DFT results

tetragonal strontium hafnate (space group I4/mcm, tetragonal) (-0.8% biaxial strain in the (001) plane) was studied in PET-MAD-S 1.6+D3(BJ) (machine-learned potential), where its energy difference ΔE with respect to the unstrained lattice equals 1.722 meV per atom and its mean in-plane stress σ∥ (positive = tensile) equals -2.579 GPa.

Ta3V8W (space group R3m, rhombohedral) (+1.2% biaxial strain in the (0001) plane) was studied in PET-OMat-S (machine-learned potential), where its energy difference ΔE with respect to the unstrained lattice equals 3.310 meV per atom and its mean in-plane stress σ∥ (positive = tensile) equals 2.906 GPa.

Within r2SCAN, InGaS3 (space group C2/m, monoclinic) (+0.5% biaxial strain in the (001) plane) is found to have an energy difference ΔE with respect to the unstrained lattice of 0.395 meV per atom and a mean in-plane stress σ∥ (positive = tensile) of 0.692 GPa.

Al7PAs6 (space group R3m, rhombohedral) (-1.2% uniaxial strain along [0001]) was studied in PBE, where its energy difference ΔE with respect to the unstrained lattice equals 1.352 meV per atom and its uniaxial normal stress (compression negative) equals -1.540 GPa.

Sn2Si3Ge5 (space group I-4m2, tetragonal) (+2.4% biaxial strain in the (001) plane) was studied in GFN1-xTB (tight binding), where its energy difference ΔE with respect to the unstrained lattice equals 7.988 meV per atom and its mean in-plane stress σ∥ (positive = tensile) equals 2.096 GPa.

Within PBEsol, Pt4Ni2Ge3 (space group Amm2, orthorhombic) (+0.5% uniaxial strain along [001]) is found to have an energy difference ΔE with respect to the unstrained lattice of 0.107 meV per atom and a uniaxial normal stress (compression negative) of 0.401 GPa.

wurtzite GaP (space group P63mc) (+2.4% uniaxial strain along [11-20], other dimensions held) was studied in PBE, where its energy difference ΔE with respect to the unstrained lattice equals 5.394 meV per atom and its uniaxial normal stress (compression negative) equals 3.374 GPa.

Pt5InP (space group P4/mmm) (+0.5% biaxial strain in the (110) plane) was studied in PET-MAD-S 1.6 (machine-learned potential), where its energy difference ΔE with respect to the unstrained lattice equals 0.748 meV per atom and its mean in-plane stress σ∥ (positive = tensile) equals 1.592 GPa.

Within PET-OMat-S (machine-learned potential), wurtzite beryllium oxide (+3.38% shear strain between [0001] and [11-20]) is found to have an energy difference ΔE with respect to the unstrained lattice of 3.186 meV per atom and a shear stress σs of 4.337 GPa.

Within PET-MAD-S 1.6 (machine-learned potential), Cu2ZnSnS3Se (space group P1, triclinic) (+3.6% uniaxial strain along [010], other dimensions held) is found to have an energy difference ΔE with respect to the unstrained lattice of 7.306 meV per atom and a uniaxial normal stress (compression negative) of 3.104 GPa.

Within rigid-ion Morse (force field), Zn2SnGeO6 (space group R3) (+3% biaxial strain in the (10-10) plane, other dimensions held) is found to have an energy difference ΔE with respect to the unstrained lattice of 26.10 meV per atom and a mean in-plane stress σ∥ (positive = tensile) of 12.65 GPa.

Within PBE+D3(BJ), 1T-hafnium disulfide (-1% biaxial strain in the (0001) plane) is found to have an energy difference ΔE with respect to the unstrained lattice of 2.510 meV per atom and a mean in-plane stress σ∥ (positive = tensile) of -1.780 GPa.

Zn5S3Se2 (space group R3m, rhombohedral) (+1.5% biaxial strain in the (10-10) plane) was studied in Stillinger-Weber (force field), where its energy difference ΔE with respect to the unstrained lattice equals 3.557 meV per atom and its mean in-plane stress σ∥ (positive = tensile) equals 1.775 GPa.

Ga8N5P3 (space group P3m1, trigonal) (-1.5% biaxial strain in the (0001) plane) was studied in PET-OMAD-S+D3(BJ) (machine-learned potential), where its energy difference ΔE with respect to the unstrained lattice equals 4.843 meV per atom and its mean in-plane stress σ∥ (positive = tensile) equals -3.747 GPa.

Within MACE-MPA-0 (machine-learned potential), PdCuSn8 (space group C222, orthorhombic) (-1.2% uniaxial strain along [100]) is found to have an energy difference ΔE with respect to the unstrained lattice of 0.509 meV per atom and a uniaxial normal stress (compression negative) of -0.554 GPa.

SnHfSiO6 (space group P2, monoclinic) (+3% uniaxial strain along [010], other dimensions held) was studied in LDA, where its energy difference ΔE with respect to the unstrained lattice equals 5.190 meV per atom and its uniaxial normal stress (compression negative) equals 3.168 GPa.

Within PET-OMat-S (machine-learned potential), MgBi2TiO6 (space group R3, rhombohedral) (+0.8% biaxial strain in the (0001) plane) is found to have an energy difference ΔE with respect to the unstrained lattice of 1.425 meV per atom and a mean in-plane stress σ∥ (positive = tensile) of 2.180 GPa.

CuHFCl (space group R3m, rhombohedral) (+2% biaxial strain in the (0001) plane, other dimensions held) was studied in PBE+D3(BJ), where its energy difference ΔE with respect to the unstrained lattice equals 3.997 meV per atom and its mean in-plane stress σ∥ (positive = tensile) equals 1.777 GPa.

Within Stillinger-Weber (force field), Zn2SSe (space group R3m, rhombohedral) (+2.4% uniaxial strain along [0001]) is found to have an energy difference ΔE with respect to the unstrained lattice of 4.235 meV per atom and a uniaxial normal stress (compression negative) of 2.664 GPa.

Within EAM (force field), TaW6 (space group I4/mmm, tetragonal) (+1.5% biaxial strain in the (001) plane) is found to have an energy difference ΔE with respect to the unstrained lattice of 11.06 meV per atom and a mean in-plane stress σ∥ (positive = tensile) of 7.234 GPa.

Within HSE06, AlBN2 (space group P3m1) (-1.2% biaxial strain in the (0001) plane) (remark: doubtful: it includes the strain energy of another functional's geometry) is found to have an energy difference ΔE with respect to the unstrained lattice of -1.762 meV per atom.

RhTe2 (space group Pnnm) (+1% uniaxial strain along [010], other dimensions held) was studied in PBE, where its energy difference ΔE with respect to the unstrained lattice equals 1.173 meV per atom and its uniaxial normal stress (compression negative) equals 1.483 GPa.

Within PET-MAD-S 1.6 (machine-learned potential), alpha-boron (space group R-3m, rhombohedral) (+3% uniaxial strain along [1-100]) is found to have an energy difference ΔE with respect to the unstrained lattice of 7.881 meV per atom and a uniaxial normal stress (compression negative) of 11.33 GPa.

Al4PAs2Sb (space group R3m, rhombohedral) (+1% uniaxial strain along [0001], other dimensions held) was studied in r2SCAN, where its energy difference ΔE with respect to the unstrained lattice equals 1.102 meV per atom and its uniaxial normal stress (compression negative) equals 1.468 GPa.

Within PET-OMat-S (machine-learned potential), TiTaGe2Si2 (space group F222, orthorhombic) (-2.25% uniaxial strain along [100]) is found to have an energy difference ΔE with respect to the unstrained lattice of 6.359 meV per atom and a uniaxial normal stress (compression negative) of -6.058 GPa.

Al5P3As2 (space group R3m, rhombohedral) (+2% uniaxial strain along [0001], other dimensions held) was studied in MACE-MPA-0 (machine-learned potential), where its energy difference ΔE with respect to the unstrained lattice equals 4.425 meV per atom and its uniaxial normal stress (compression negative) equals 3.224 GPa.

Within EAM (force field), TaWMo (space group Fmm2, orthorhombic) (+1.5% uniaxial strain along [100]) is found to have an energy difference ΔE with respect to the unstrained lattice of 2.998 meV per atom and a uniaxial normal stress (compression negative) of 3.861 GPa.

kesterite Cu2ZnSnSe4 (space group I-4) (-2.25% uniaxial strain along [001]) was studied in PBE, where its energy difference ΔE with respect to the unstrained lattice equals 1.585 meV per atom and its uniaxial normal stress (compression negative) equals -0.893 GPa.

Ag (space group Fm-3m) (+3% uniaxial strain along [110], other dimensions held) was studied in PBEsol (remark: doubtful), where its energy difference ΔE with respect to the unstrained lattice equals 5.669 meV per atom.

hexagonal cadmium telluride (-0.5% uniaxial strain along [0001]) was studied in MACE-MPA-0+D3(BJ) (machine-learned potential), where its energy difference ΔE with respect to the unstrained lattice equals 0.134 meV per atom and its uniaxial normal stress (compression negative) equals -0.250 GPa.

Pb2ZrTiO6 (PZT 50/50) (space group P4mm, tetragonal) (+2.4% biaxial strain in the (001) plane) was studied in r²SCAN+rVV10, where its energy difference ΔE with respect to the unstrained lattice equals 9.695 meV per atom and its mean in-plane stress σ∥ (positive = tensile) equals 4.924 GPa.

Zn2SiGeP4 (space group Pc, monoclinic) (+3.6% biaxial strain in the (010) plane) was studied in r2SCAN, where its energy difference ΔE with respect to the unstrained lattice equals 28.94 meV per atom and its mean in-plane stress σ∥ (positive = tensile) equals 6.264 GPa.